Computed values

Q: What does LDA give for MnP-type PdSn?
A: The density of states within about 0.2 eV of the Fermi energy is 0.254 states/eV per atom.

Task: estimate the PW91 result for CsCl-type iron monoaluminide (110) (6.0 Å thick).
Answer: density of states within about 0.2 eV of the Fermi energy 1.232 states/eV per atom, spin polarization ratio near the Fermi energy -68.70 % and largest local spin magnetic moment μ_spin 1.704 μ_B

Q: What does r2SCAN give for a nanosheet of zirconium monochloride [#166] (2L) (remark: doubtful)?
A: The density of states within about 0.2 eV of the Fermi energy is 0.211 states/eV per atom.

Task: estimate the optB86b-vdW result for nickel(II) selenide [#129].
Answer: density of states within about 0.2 eV of the Fermi energy 1.051 states/eV per atom and mean Fermi speed 3.180 10⁵ m/s

Q: What does LDA give for PtNiSi2 (100) [#31] (7.0 Å thick)?
A: The density of states within about 0.2 eV of the Fermi energy is 0.408 states/eV per atom.

Task: estimate the PBEsol result for Ru2Si (100) [#62] (7.9 Å thick).
Answer: density of states within about 0.2 eV of the Fermi energy 0.825 states/eV per atom

Task: estimate the PBE result for In2BP2As [#119] (remark: doubtful).
Answer: density of states within about 0.2 eV of the Fermi energy 0.063 states/eV per atom

Q: What does optB88-vdW give for TiPdSi2 (010) [#26] (9.5 Å thick)?
A: The density of states within about 0.2 eV of the Fermi energy is 0.544 states/eV per atom.

Q: What does PBE give for PtAg (11-20) [#187] (7.0 Å thick)?
A: The density of states within about 0.2 eV of the Fermi energy is 0.594 states/eV per atom.

Task: estimate the PBEsol result for iridium ditelluride [#12].
Answer: density of states within about 0.2 eV of the Fermi energy 0.198 states/eV per atom

Q: What does r2SCAN give for TaW2 (001) [#69] (6.8 Å thick)?
A: The density of states within about 0.2 eV of the Fermi energy is 0.808 states/eV per atom.

Task: estimate the r2SCAN result for europium monosulfide (110) [#225] (6.1 Å thick).
Answer: density of states within about 0.2 eV of the Fermi energy 1.624 states/eV per atom, spin polarization ratio near the Fermi energy 100 % and largest local spin magnetic moment μ_spin 6.588 μ_B